Computed values

Within r²SCAN, ZnIn<sub>5</sub>O<sub>8</sub> (space group #216) is found to have a minimum plasma frequency over polarization directions of 3.04 eV, a middle principal plasma frequency normalised by the highest of 1, a solar absorptivity of a planar surface of 69 %, a visible light transmittance of a film 10 nm thick of 97 %, a localized surface plasmon resonance quality factor −ε<sub>1</sub>/ε<sub>2</sub> at 633 nm of 0.00 and an optical reflectance for 633 nm light of 1 %.
Within GGA-PBEsol, Nd<sub>2</sub>Cu<sub>2</sub>Cd (space group #65) (wavelength: 633, thickness: 10) is found to have a minimum plasma frequency over polarization directions of 3.34 eV, a middle principal plasma frequency normalised by the highest of 0.90, an optical reflectance for 633 nm light of 60 %, a localized surface plasmon resonance quality factor −ε<sub>1</sub>/ε<sub>2</sub> at 633 nm of 0.50, a lightness L* of 79 and a CIELAB a* of 2.
Within r2SCAN+rVV10, Ba<sub>4</sub>LaO<sub>5</sub> (space group #79) is found to have a minimum plasma frequency over polarization directions of 2.77 eV, a middle principal plasma frequency normalised by the highest of 0.89, a solar absorptivity of a planar surface of 64 %, a visible light transmittance of a film 10 nm thick of 98 %, a localized surface plasmon resonance quality factor −ε<sub>1</sub>/ε<sub>2</sub> at 633 nm of 0.00 and an optical reflectance for 633 nm light of 1 %.
In3Se4 (space group R-3m) (wavelength: 633, thickness: 10) was studied in r²SCAN, where its minimum plasma frequency over polarization directions equals 1.02 eV, its middle principal plasma frequency normalised by the highest equals 1, its spectral width of the transparent region above the lowest plasmon frequency equals 0.00 eV, its optical reflectance for 633 nm light equals 21 %, its localized surface plasmon resonance quality factor −ε<sub>1</sub>/ε<sub>2</sub> at 633 nm equals 0.00 and its lightness L* equals 58.
Y<sub>6</sub>TaO<sub>12</sub> (space group #148) was studied in r²SCAN, where its minimum plasma frequency over polarization directions equals 0.53 eV, its middle principal plasma frequency normalised by the highest equals 1, its solar absorptivity of a planar surface equals 88 %, its visible light transmittance of a film 200 nm thick equals 52 %, its localized surface plasmon resonance quality factor −ε<sub>1</sub>/ε<sub>2</sub> at 555 nm equals 0.00 and its optical reflectance for 555 nm light equals 8 %.
Zr<sub>4</sub>Co<sub>2</sub>In<sub>5</sub> (space group #10) (wavelength: 555, thickness: 200) was studied in GGA-PBEsol, where its minimum plasma frequency over polarization directions equals 2.09 eV, its middle principal plasma frequency normalised by the highest equals 0.69, its optical reflectance for 555 nm light equals 55 %, its localized surface plasmon resonance quality factor −ε<sub>1</sub>/ε<sub>2</sub> at 555 nm equals 0.00, its lightness L* equals 78.5 and its CIELAB a* equals -1.
Within GGA-PBEsol, SrSc2O2 (space group I4/mmm) (wavelength: 1550, thickness: 10) is found to have a minimum plasma frequency over polarization directions of 2.10 eV, a middle principal plasma frequency normalised by the highest of 1, an optical reflectance for 1550 nm light of 74 %, a localized surface plasmon resonance quality factor −ε<sub>1</sub>/ε<sub>2</sub> at 1550 nm of 1.88, a lightness L* of 58 and a CIELAB a* of 3.
Within r2SCAN+rVV10, Li2Sr2Nb3O10 (space group I4/mmm) is found to have a minimum plasma frequency over polarization directions of 0.22 eV, a middle principal plasma frequency normalised by the highest of 1, a solar absorptivity of a planar surface of 71 %, a visible light transmittance of a film 10 nm thick of 98 %, a localized surface plasmon resonance quality factor −ε<sub>1</sub>/ε<sub>2</sub> at 633 nm of 0.00 and an optical reflectance for 633 nm light of 6 %.
Within r²SCAN, Mg<sub>5</sub>Pd<sub>2</sub> (space group #194) is found to have a minimum plasma frequency over polarization directions of 4.40 eV and a middle principal plasma frequency normalised by the highest of 0.74.
Ca<sub>3</sub>YSe<sub>4</sub> (space group #65) was studied in r2SCAN+rVV10, where its minimum plasma frequency over polarization directions equals 3.21 eV, its middle principal plasma frequency normalised by the highest equals 0.92, its solar absorptivity of a planar surface equals 69 %, its visible light transmittance of a film 10 nm thick equals 93 %, its localized surface plasmon resonance quality factor −ε<sub>1</sub>/ε<sub>2</sub> at 633 nm equals 0.00 and its optical reflectance for 633 nm light equals 7 %.
Within r²SCAN, Sc<sub>4</sub>TiN<sub>5</sub> (space group #139) is found to have a minimum plasma frequency over polarization directions of 2.38 eV, a middle principal plasma frequency normalised by the highest of 1, a solar absorptivity of a planar surface of 64 %, a visible light transmittance of a film 10 nm thick of 63 %, a localized surface plasmon resonance quality factor −ε<sub>1</sub>/ε<sub>2</sub> at 633 nm of 0.00 and an optical reflectance for 633 nm light of 20 %.
Within r²SCAN, GeAs<sub>3</sub>Se<sub>6</sub> (space group #146) (wavelength: 2070, thickness: 10) is found to have a minimum plasma frequency over polarization directions of 1.32 eV, a middle principal plasma frequency normalised by the highest of 1, an optical reflectance for 2070 nm light of 38 %, a localized surface plasmon resonance quality factor −ε<sub>1</sub>/ε<sub>2</sub> at 2070 nm of 0.00, a lightness L* of 67 and a CIELAB a* of -2.
Ti3BiTe (space group P4/nmm) (wavelength: 633, thickness: 10) was studied in r²SCAN, where its minimum plasma frequency over polarization directions equals 0.58 eV, its middle principal plasma frequency normalised by the highest equals 0.66, its optical reflectance for 633 nm light equals 48 %, its localized surface plasmon resonance quality factor −ε<sub>1</sub>/ε<sub>2</sub> at 633 nm equals 0.00, its lightness L* equals 74 and its CIELAB a* equals 1.
Within GGA-PBEsol, TaCo3Ga2 (space group P-3m1) (wavelength: 555, thickness: 200) is found to have a minimum plasma frequency over polarization directions of 1.96 eV, a middle principal plasma frequency normalised by the highest of 0.87, an optical reflectance for 555 nm light of 52 %, a localized surface plasmon resonance quality factor −ε<sub>1</sub>/ε<sub>2</sub> at 555 nm of 0.00, a lightness L* of 77 and a CIELAB a* of -2.
Within r2SCAN+rVV10, SrNbO3 (space group Pnma) is found to have a minimum plasma frequency over polarization directions of 4.65 eV, a middle principal plasma frequency normalised by the highest of 0.99, a solar absorptivity of a planar surface of 36 %, a visible light transmittance of a film 10 nm thick of 97 %, a localized surface plasmon resonance quality factor −ε<sub>1</sub>/ε<sub>2</sub> at 633 nm of 3.61 and an optical reflectance for 633 nm light of 76 %.
Mn<sub>2</sub>FeSi (space group #216) (wavelength: 633, thickness: 10) was studied in r²SCAN, where its minimum plasma frequency over polarization directions equals 1.69 eV, its middle principal plasma frequency normalised by the highest equals 1, its optical reflectance for 633 nm light equals 51 %, its localized surface plasmon resonance quality factor −ε<sub>1</sub>/ε<sub>2</sub> at 633 nm equals 0.00, its lightness L* equals 78 and its CIELAB a* equals -2.